1. rhombohedral Pd₄Se₃S₅ (R3), I-for-S substitution (I_S) (site 3 of 3), 20% I-doped: r²SCAN density of states within about 0.4 eV of the Fermi level 0.586 states/eV per atom
2. monoclinic Zr₅C₃Si₂ (C2/m): optB86b-vdW density of states within about 0.4 eV of the Fermi level 0.305 states/eV per atom
3. monoclinic TiTe₂ (C2/m): optB88-vdW density of states within about 0.4 eV of the Fermi level 0.481 states/eV per atom
4. SnGeSi3 (R3m), neutral Ge vacancy (site 1 of 2), 30-atom cell: GGA-PBEsol density of states within about 0.4 eV of the Fermi level 0.216 states/eV per atom
5. Sn4SSe5Te2 (P3m1), Bi substituting for Te (site 1 of 2), 25% Bi: r²SCAN density of states within about 0.4 eV of the Fermi level 0.280 states/eV per atom
6. tetragonal Ga₂Ta₃ (P4/mbm), Pb-for-Ga substitution (Pb_Ga), 1/12 substitution: GGA-PBE density of states within about 0.4 eV of the Fermi level 0.361 states/eV per atom
7. trigonal Hf₂S₂SeTe (P3m1): optB88-vdW density of states within about 0.4 eV of the Fermi level 0.177 states/eV per atom
8. Fe2Ni (P-3m1): GGA-PBEsol density of states within about 0.4 eV of the Fermi level 1.303 states/eV per atom, spin polarisation near the Fermi level -35.89 %, largest spin moment on one atom 2.368 μB
9. α-ThSi2-type LaSi2 (I41/amd), Ga substituting for Si, 1 in 20: r2SCAN+SOC density of states within about 0.4 eV of the Fermi level 0.427 states/eV per atom
10. Ni2GeSi (P21/m), Zn substituting for Si, 1 in 8: r²SCAN density of states within about 0.4 eV of the Fermi level 0.274 states/eV per atom
11. cubic Fe₄LaP₁₂ (Im3̄), neutral vacant P site (Vac_P), 34-atom host supercell: revTPSS density of states within about 0.4 eV of the Fermi level 0.225 states/eV per atom
12. SnSi3Ge4 (R3m), neutral Ge vacancy (site 1 of 4), 32-atom cell: revPBE density of states within about 0.4 eV of the Fermi level 0.172 states/eV per atom